Calculations on tetragonal TiAu₃In₂ [P4/mmm] with DFT-HSE06 yield a net moment of 0.16 μB per atom. Calculations on cubic PbTiF₆ [Fm3̄m] (uniaxially strained by +3% along [001], zero transverse strain) with DFT-HSE06 yield a calculated smallest direct gap of 5.620 eV. Calculations on trigonal Ti₃V₃Al₂C₄ [P3̄m1] with DFT-PBEsol yield a lowest optical phonon at the zone centre (negative if imaginary) of 80.80 cm⁻¹, a resistivity from phonons at 300 K (in the basal plane) of 14.62 μΩ cm, a resistivity from phonons at 300 K (along c) of 139.6 μΩ cm, an electron-phonon coupling constant λ of 0.177 and an electrons' mean free path at 300 K of 11.51 nm. With MVS, we obtain for trigonal FrRbAg₂Te₂ [P3̄m1] a hole mass (harmonic mean over directions) of 0.287 m_e. With rVV10, we obtain for orthorhombic InSbTe₃ [Cmc2₁] (remark: without LO-TO splitting) a top optical phonon of 163 cm⁻¹. Calculations on orthorhombic Tl₂SBr₃Cl₃ [Fmm2] with DFT-HSE06 yield a calculated band gap of 2.45 eV. Calculations on Mg3Cd5S5Te3 [P3m1] with PET-OMat-S (machine-learned potential) (remark: without LO-TO splitting) yield a top optical phonon of 354 cm⁻¹. Calculations on cubic ordered Hg₀.₂₅Zn₀.₇₅Se [P4̄3m] with DFT-PBEsol yield an energy of formation of -0.54 eV per atom. Calculations on tetragonal LiZrBi [P4/nmm] with DFT-r2SCAN yield a volume of 25.0 Å³ per atom. Calculations on trigonal LaCoPoO₆ [P312] with WC yield a mean electron mass of 1.22 electron masses. Calculations on rhombohedral Ti₃Mg₂ [R3̄m] ((0001) in-plane biaxial strain of -2.4%) with EAM (force field) yield a volume of 18.8 Å³ per atom. Calculations on trigonal Sc₂AlF₉ [P3̄m1] ((0001) in-plane biaxial strain of -1.6%) with DD-r²SCANH yield a calculated smallest direct gap of 13.58 eV. With PET-MAD-S 1.6 (machine-learned potential), we obtain for monoclinic ordered Zr₀.₂₅Ti₀.₇₅Si [Cm] a shear modulus (Hill average) of 87.54 GPa, a Young's modulus (Hill average) of 216.9 GPa, a highest zone-centre vibration of the computed cell of 460.4 cm⁻¹, an energy of mixing from ZrSi and TiSi in the Cmcm structure of 34.53 meV/atom, a Poisson's ratio (Hill average) of 0.239 and a longitudinal speed of sound in a polycrystal of 7.433 km/s. Calculations on rhombohedral As₄Se₃ [R3̄m] with vdW-DF3-opt1 yield a shear modulus (Hill average) of 30.81 GPa, a Young's modulus (Hill average) of 76.86 GPa, an elastic constant C11 of 117.8 GPa, an elastic constant C12 of 37.44 GPa, an elastic constant C13 of 34.09 GPa and an elastic constant C33 of 50.71 GPa. With DFT-PBEsol, we obtain for tetragonal Rh₅PtAu₂Zn₄ [I4/mmm] an energy of formation of -0.19 eV per atom. With DFT-r2SCAN, we obtain for YRuIr [Imma] (+1.5% biaxial strain in the (001) plane) a longest distance from Ir to its first shell of neighbours of 2.742 Å and a strain normal to the (001) plane of -1.873 %. Calculations on kagome FeGe with r²SCAN+rVV10 yield an energy of formation of -0.01 eV per atom. With SG4, we obtain for rhombohedral Zr₃Nb₃N₄ [R32] a volume of 13.0 Å³ per atom. Calculations on InAl3AsSb3 [Cm] with DFT-r2SCAN yield a lowest optical phonon at the zone centre (negative if imaginary) of 42.36 cm⁻¹. Calculations on tetragonal YAg₂Zn₂ [I4/mmm] ((110) in-plane biaxial strain of -2.4%) with r²SCAN-L yield a density of states within about 0.2 eV of the Fermi level of 0.534 states/eV per atom. With MACE-MPA-0+D3(BJ) (machine-learned potential), we obtain for CsRbThPbS4 [P2/m] a bulk modulus of 37 GPa. Calculations on tetragonal LiNiP [P4/nmm] with DFT-HSE06 (remark: doubtful: it includes the strain energy of another functional's geometry) yield an energy of formation of -0.59 eV per atom. Calculations on ZrGa2-type TiAl₂ (applied [100]–[001] shear of +6.75%) with DFT-r2SCAN yield a mean distance to the nearest neighbour of 2.705 Å, a shortest distance from Ti to its first shell of neighbours of 2.707 Å and a longest distance from Ti to its first shell of neighbours of 2.989 Å. With RS-DDH, we obtain for rhombohedral CaGa₄P₄S [R3m] a calculated smallest direct gap of 1.695 eV.